With DFT-HSE06, we obtain for the (001) CdTl₂GeS₄ surface (#121) (thickness t = 6.5 Å) an EA of 5.36 eV.